Simulation summary

According to hybrid DFT (HSE06), aluminum substituting for hafnium complexed with scandium substituting for hafnium in monoclinic hafnium oxide (charge -1, spin 1/2, about C1 symmetry, nucleus: Hf with 7 O at 2.04 to 2.25 Å, 6.7 Å from the atom with the most spin) (remark: this charge is never the stable one; the isotropic part lacks core polarization) has an A_iso(¹⁷⁷Hf) of 1.33 MHz and a ¹⁷⁷Hf dipolar HFC A_dip (A∥ = A_iso + 2A_dip) of 0.17 MHz.